Computed values

* CuInSi2O6 [C2/c]: PBEsol density 3.824 g/cm³, mean distance to the nearest neighbour 1.687 Å, lattice constant a 11.01 Å, lattice constant b 11.29 Å, lattice constant c 5.227 Å, β of the conventional cell 118.0 °
* FeNi2O3 [P-3m1]: PBE density 6.324 g/cm³, mean distance to the nearest neighbour 2.123 Å, lattice constant a 3.009 Å, lattice constant c 7.408 Å, mean distance from the Fe site to its 6 nearest neighbours 2.134 Å
* YPt5 [P6/mmm]: PBEsol density 16.64 g/cm³, mean distance to the nearest neighbour 2.719 Å, lattice constant a 5.275 Å, lattice constant c 4.407 Å, mean distance from the Y site to its 18 nearest neighbours 3.306 Å
* Al3B3N5As [P3m1]: rev-vdW-DF2 (remark: doubtful: the cells may differ in a second way, such as a distortion that only some of them made, so their differences needn't come from the stated change) density 3.438 g/cm³, mean distance to the nearest neighbour 1.722 Å, lattice constant a 2.873 Å, lattice constant c 17.45 Å, mean distance from the As site to its 3 nearest neighbours 2.127 Å
* Mg2HgSeTe2 [I-4m2]: PBEsol density 5.179 g/cm³, mean distance to the nearest neighbour 2.697 Å, lattice constant a 4.500 Å, lattice constant c 18.47 Å, mean distance from the Mg site to its 4 nearest neighbours 2.691 Å
* SrSbFeMnO6 [R3]: PBE density 5.700 g/cm³, mean distance to the nearest neighbour 2.035 Å, lattice constant a 5.565 Å, lattice constant c 13.56 Å, mean distance from the Sb site to its 6 nearest neighbours 2.336 Å
* ZrPt3SSe7 [P3m1]: PBE+D3(BJ) density 8.367 g/cm³, mean distance to the nearest neighbour 2.541 Å, lattice constant a 3.737 Å, lattice constant c 20.70 Å, mean distance from the Zr site to its 6 nearest neighbours 2.639 Å
* B2 ScAl [Pm-3m], -1% (001) biaxial strain: PBEsol density 3.208 g/cm³, mean distance to the nearest neighbour 2.892 Å, shortest distance from Sc to its first shell of neighbours 2.892 Å, longest distance from Sc to its first shell of neighbours 2.892 Å, strain normal to the (001) plane 1.570 %
* MnMg [Pm-3m]: PBEsol (remark: not the ground state) density 4.098 g/cm³, lattice constant a 3.178 Å
* vacancy-ordered double perovskite Cs2SnI6, uniaxial [001] strain of +1%: PBEsol density 4.932 g/cm³, mean distance to the nearest neighbour 3.137 Å, shortest distance from Sn to its first shell of neighbours 2.870 Å, longest distance from Sn to its first shell of neighbours 2.874 Å, mean transverse strain -0.397 %
* BaTaO3 [Pm-3m]: PBEsol density 8.949 g/cm³, mean distance to the nearest neighbour 2.209 Å, lattice constant a 4.081 Å, mean distance from the Ta site to its 6 nearest neighbours 2.040 Å
* SrHgOTe [Cmcm]: PBE density 6.105 g/cm³, mean distance to the nearest neighbour 2.543 Å, lattice constant a 4.145 Å, lattice constant b 19.14 Å, lattice constant c 5.923 Å, mean distance from the Hg site to its 2 nearest neighbours 2.366 Å